Computed values

At the r2SCAN level, Co3Ni5 in Cmmm shows a ratio of the second-greatest to the greatest of the three principal plasma energies of 0.98, a share of sunlight that a flat surface absorbs of 28 %, a transmittance of daylight through a film 10 nm thick of 17 %, a plasmonic quality −ε1/ε2 at 633 nm of 0.43, a reflectance at 633 nm of 66 % and a contrast of the reflectance between polarisations at 633 nm of 3 points.
According to r2SCAN, Sc3Rh2Ga9 in Immm has a ratio of the second-greatest to the greatest of the three principal plasma energies of 0.83, a share of sunlight that a flat surface absorbs of 44 %, a transmittance of daylight through a film 10 nm thick of 17 %, a plasmonic quality −ε1/ε2 at 633 nm of 0.00, a reflectance at 633 nm of 56 % and a contrast of the reflectance between polarisations at 633 nm of 5 points.
According to r2SCAN, La6Rh3Pd in P2_1/m has a ratio of the second-greatest to the greatest of the three principal plasma energies of 0.91, a share of sunlight that a flat surface absorbs of 46 %, a transmittance of daylight through a film 10 nm thick of 30 %, a plasmonic quality −ε1/ε2 at 633 nm of 0.00, a reflectance at 633 nm of 48 % and a contrast of the reflectance between polarisations at 633 nm of 1 points.
According to r2SCAN, Mn3Al2B2 in Cmmm has a ratio of the second-greatest to the greatest of the three principal plasma energies of 0.86, a share of sunlight that a flat surface absorbs of 46 %, a transmittance of daylight through a film 200 nm thick of 0.00 %, a plasmonic quality −ε1/ε2 at 555 nm of 0.00, a reflectance at 555 nm of 46 % and a contrast of the reflectance between polarisations at 555 nm of 12 points.
According to r2SCAN, orthorhombic RhSi has a ratio of the second-greatest to the greatest of the three principal plasma energies of 0.67, a share of sunlight that a flat surface absorbs of 56 %, a transmittance of daylight through a film 10 nm thick of 26 %, a plasmonic quality −ε1/ε2 at 633 nm of 0.00, a reflectance at 633 nm of 42 % and a contrast of the reflectance between polarisations at 633 nm of 12 points.
At the r2SCAN level, YMn4Ga4Al4 in I4/mmm shows a ratio of the second-greatest to the greatest of the three principal plasma energies of 0.97, a share of sunlight that a flat surface absorbs of 43 %, a transmittance of daylight through a film 10 nm thick of 28.2 %, a plasmonic quality −ε1/ε2 at 555 nm of 0.00, a reflectance at 555 nm of 47 % and a contrast of the reflectance between polarisations at 555 nm of 2 points.
According to r2SCAN, La3AlO in Pm-3m has a ratio of the second-greatest to the greatest of the three principal plasma energies of 1, a share of sunlight that a flat surface absorbs of 40 %, a transmittance of daylight through a film 200 nm thick of 0.00 %, a plasmonic quality −ε1/ε2 at 555 nm of 0.41, a reflectance at 555 nm of 59 % and a contrast of the reflectance between polarisations at 555 nm of 0 points.
At the r2SCAN+rVV10 level, Fe7Ga in P4/mmm shows a ratio of the second-greatest to the greatest of the three principal plasma energies of 0.89, a share of sunlight that a flat surface absorbs of 38 %, a transmittance of daylight through a film 10 nm thick of 26 %, a plasmonic quality −ε1/ε2 at 633 nm of 0.18, a reflectance at 633 nm of 55 % and a contrast of the reflectance between polarisations at 633 nm of 5 points.
According to r2SCAN, HfWSi in Pnma has a ratio of the second-greatest to the greatest of the three principal plasma energies of 0.88, a share of sunlight that a flat surface absorbs of 45 %, a transmittance of daylight through a film 200 nm thick of 0.00 %, a plasmonic quality −ε1/ε2 at 555 nm of 0.00, a reflectance at 555 nm of 50 % and a contrast of the reflectance between polarisations at 555 nm of 2 points.
According to r2SCAN, Er5Ge3C in P6_3/mcm has a ratio of the second-greatest to the greatest of the three principal plasma energies of 0.39, a share of sunlight that a flat surface absorbs of 53 %, a transmittance of daylight through a film 10 nm thick of 30 %, a plasmonic quality −ε1/ε2 at 633 nm of 0.00, a reflectance at 633 nm of 40 % and a contrast of the reflectance between polarisations at 633 nm of 5 points.
According to r2SCAN, FePd8 in I4/mmm has a ratio of the second-greatest to the greatest of the three principal plasma energies of 1, a share of sunlight that a flat surface absorbs of 27 %, a transmittance of daylight through a film 10 nm thick of 20 %, a plasmonic quality −ε1/ε2 at 633 nm of 0.80, a reflectance at 633 nm of 73 % and a contrast of the reflectance between polarisations at 633 nm of 1 points.
At the r2SCAN+rVV10 level, CuAsTe in Pnma shows a ratio of the second-greatest to the greatest of the three principal plasma energies of 0.90, a share of sunlight that a flat surface absorbs of 59 %, a transmittance of daylight through a film 200 nm thick of 0.00 %, a plasmonic quality −ε1/ε2 at 555 nm of 0.00, a reflectance at 555 nm of 40 % and a contrast of the reflectance between polarisations at 555 nm of 3 points.
At the r2SCAN+rVV10 level, WRu3 in P-6m2 shows a ratio of the second-greatest to the greatest of the three principal plasma energies of 1, a share of sunlight that a flat surface absorbs of 30 %, a transmittance of daylight through a film 10 nm thick of 8 %, a plasmonic quality −ε1/ε2 at 1064 nm of 0.23, a reflectance at 1064 nm of 70 % and a contrast of the reflectance between polarisations at 1064 nm of 11 points.
According to r2SCAN, HfTi3C4 in Pm-3m has a ratio of the second-greatest to the greatest of the three principal plasma energies of 1, a share of sunlight that a flat surface absorbs of 49 %, a transmittance of daylight through a film 10 nm thick of 26 %, a plasmonic quality −ε1/ε2 at 633 nm of 0.00, a reflectance at 633 nm of 47 % and a contrast of the reflectance between polarisations at 633 nm of 0 points.
At the r2SCAN level, Nd5Co2O12 in C2/m (remark: only rough, in a semimetal) shows a ratio of the second-greatest to the greatest of the three principal plasma energies of 0.64.
At the r2SCAN level, Mn6AlSi in P4/mmm shows a ratio of the second-greatest to the greatest of the three principal plasma energies of 1, a share of sunlight that a flat surface absorbs of 46 %, a transmittance of daylight through a film 10 nm thick of 21 %, a plasmonic quality −ε1/ε2 at 633 nm of 0.00, a reflectance at 633 nm of 53 % and a contrast of the reflectance between polarisations at 633 nm of 5 points.
According to r2SCAN, TaRhP in Pnma has a ratio of the second-greatest to the greatest of the three principal plasma energies of 0.97, a share of sunlight that a flat surface absorbs of 48 %, a transmittance of daylight through a film 10 nm thick of 20 %, a plasmonic quality −ε1/ε2 at 633 nm of 0.00, a reflectance at 633 nm of 53 % and a contrast of the reflectance between polarisations at 633 nm of 5 points.
At the r2SCAN level, B19 WIr in Pmma shows a ratio of the second-greatest to the greatest of the three principal plasma energies of 0.97, a share of sunlight that a flat surface absorbs of 42 %, a transmittance of daylight through a film 200 nm thick of 0.00 %, a plasmonic quality −ε1/ε2 at 555 nm of 0.00, a reflectance at 555 nm of 50 % and a contrast of the reflectance between polarisations at 555 nm of 12 points.
At the r2SCAN level, Bi6TaO12 in R-3 shows a ratio of the second-greatest to the greatest of the three principal plasma energies of 1, a share of sunlight that a flat surface absorbs of 82 %, a transmittance of daylight through a film 10 nm thick of 88 %, a plasmonic quality −ε1/ε2 at 633 nm of 0.00, a reflectance at 633 nm of 15 % and a contrast of the reflectance between polarisations at 633 nm of 1 points.
According to r2SCAN, MgTi3N4 in Cmmm has a ratio of the second-greatest to the greatest of the three principal plasma energies of 1, a share of sunlight that a flat surface absorbs of 49 %, a transmittance of daylight through a film 10 nm thick of 68 %, a plasmonic quality −ε1/ε2 at 633 nm of 0.00, a reflectance at 633 nm of 17 % and a contrast of the reflectance between polarisations at 633 nm of 10 points.
According to r2SCAN, Mn3C in Pnma has a ratio of the second-greatest to the greatest of the three principal plasma energies of 0.96, a share of sunlight that a flat surface absorbs of 44 %, a transmittance of daylight through a film 200 nm thick of 0.00 %, a plasmonic quality −ε1/ε2 at 555 nm of 0.00, a reflectance at 555 nm of 53 % and a contrast of the reflectance between polarisations at 555 nm of 7 points.
At the r2SCAN level, TiRu3O8 in Immm shows a ratio of the second-greatest to the greatest of the three principal plasma energies of 0.70, a share of sunlight that a flat surface absorbs of 63 %, a transmittance of daylight through a film 10 nm thick of 54 %, a plasmonic quality −ε1/ε2 at 633 nm of 0.00, a reflectance at 633 nm of 27 % and a contrast of the reflectance between polarisations at 633 nm of 22 points.
At the r2SCAN level, Ca2Au3Ga2 in Cmcm shows a ratio of the second-greatest to the greatest of the three principal plasma energies of 0.84, a share of sunlight that a flat surface absorbs of 36 %, a transmittance of daylight through a film 200 nm thick of 0.00 %, a plasmonic quality −ε1/ε2 at 555 nm of 0.34, a reflectance at 555 nm of 54 % and a contrast of the reflectance between polarisations at 555 nm of 31 points.
At the r2SCAN level, CaGe in Cmcm shows a ratio of the second-greatest to the greatest of the three principal plasma energies of 0.83, a share of sunlight that a flat surface absorbs of 62 %, a transmittance of daylight through a film 10 nm thick of 30 %, a plasmonic quality −ε1/ε2 at 633 nm of 0.00, a reflectance at 633 nm of 35 % and a contrast of the reflectance between polarisations at 633 nm of 16 points.